r2SCAN meta-GGA predicts that a neutral cobalt-site vacancy ($\mathrm{V_{Co}}$) (site 1 of 2) in cubic CoMg (Fd$\bar{3}$m, cubic) (24-atom cell, Co-rich) has an E$_f$ of 1.06 eV. SevenNet-0 (machine-learned potential) predicts that a neutral germanium-site vacancy ($\mathrm{V_{Ge}}$) (site 2 of 7) in monoclinic Ge$_7$Si$_2$Sn$_3$ (Cm, monoclinic) (36-atom cell, from the pure elements) has an E$_f$ of 0.54 eV. PET-MAD-S 1.6 (machine-learned potential) gives a neutral Ca vacancy in BaCaPt2Ga2 (P-3m1) (24-atom cell, from the pure elements) (remark: doubtful: it relaxed to a cell whose proportions differ from the given one's by over 8%) an E$_f$ of 3.47 eV. r2SCAN meta-GGA predicts that a neutral ruthenium-on-beryllium antisite defect ($\mathrm{Ru_{Be}}$) (site 1 of 2) in hexagonal Be$_2$Ru (P6$_3$/mmc, hexagonal) (36-atom cell, Be-rich) has an E$_f$ of 3.07 eV. DFT (PBEsol) gives a neutral aluminum-on-sodium antisite defect ($\mathrm{Al_{Na}}$) in a sheet of AlNaP$_2$Se$_6$ (40-atom cell, from the pure elements) (remark: doubtful) an E$_f$ of 2.32 eV. r2SCAN meta-GGA predicts that a neutral platinum-site vacancy ($\mathrm{V_{Pt}}$) (next to 2 Ag and 8 Pt) in tetragonal AgPt$_8$ (I4/mmm, tetragonal) (27-atom cell, Pt-rich) has an E$_f$ of 0.87 eV. r2SCAN+rVV10 predicts that a neutral zirconium-site vacancy ($\mathrm{V_{Zr}}$) in tetragonal CrN$_5$Ti$_2$Zr$_2$ (I4/mmm, tetragonal) (50-atom cell, from the pure elements) has an E$_f$ of 3.62 eV. r2SCAN-L predicts that a neutral zirconium-site vacancy ($\mathrm{V_{Zr}}$) (17-fold site) in hexagonal OPb$_3$Zr$_5$ (P6$_3$/mcm, hexagonal) (36-atom cell, from the pure elements) (remark: doubtful: it includes the strain energy of another functional's geometry) has an E$_f$ of 0.96 eV. HSE06 hybrid DFT gives a neutral lithium interstitial ($\mathrm{Li_{i}}$) in monoclinic CdNaTe$_2$Tl (C2/m, monoclinic) (30-atom cell, from the pure elements) (remark: doubtful: it includes the strain energy of another functional's geometry) an E$_f$ of 0.02 eV. DFT (PBEsol) gives a neutral indium-on-gallium antisite defect ($\mathrm{In_{Ga}}$) in rhombohedral GaIn$_3$P$_2$Sb$_2$ (R3m, rhombohedral) (32-atom cell, from the pure elements) an E$_f$ of 0.34 eV. HSE06 hybrid DFT predicts that a neutral zinc-on-scandium antisite defect ($\mathrm{Zn_{Sc}}$) (8-fold site) in rhombohedral GaPtSc$_4$Zn$_2$ (R$\bar{3}$m, rhombohedral) (32-atom cell, from the pure elements) (remark: doubtful: it includes the strain energy of another functional's geometry) has an E$_f$ of 1.12 eV. r2SCAN+rVV10 predicts that a neutral Bi vacancy (site 1 of 2) in TiBi2FeO6 (R3) (30-atom cell, from the pure elements) (remark: doubtful: it includes the strain energy of another functional's geometry) has an E$_f$ of 0.17 eV. DFT-LDA gives the neutral tin self-interstitial ($\mathrm{Sn_{i}}$) in trigonal O$_6$Sn$_2$Zr (P$\bar{3}$1m, trigonal) (27-atom cell, from the pure elements) (remark: doubtful: it includes the strain energy of another functional's geometry) an E$_f$ of 4.28 eV. HSE06 hybrid DFT gives a neutral platinum-site vacancy ($\mathrm{V_{Pt}}$) (5-fold site) in tetragonal Ca$_2$Pt$_3$RuSi$_4$ (P$\bar{4}$m2, tetragonal) (30-atom cell, from the pure elements) (remark: doubtful: it includes the strain energy of another functional's geometry) an E$_f$ of 3.13 eV. vdW-DF2 gives a neutral strontium-on-barium antisite defect ($\mathrm{Sr_{Ba}}$) (14-fold site) in tetragonal Ba$_2$CuSr$_2$ (P4/mmm, tetragonal) (30-atom cell, from the pure elements) (remark: doubtful: it includes the strain energy of another functional's geometry) an E$_f$ of -0.06 eV. r2SCAN+SOC gives a neutral aluminum-site vacancy ($\mathrm{V_{Al}}$) (next to 12 Ag) in monoclinic Ag$_8$Al$_3$ (C2/m, monoclinic) (33-atom cell, Al-rich) (remark: doubtful: it includes the strain energy of another functional's geometry) an E$_f$ of 0.83 eV.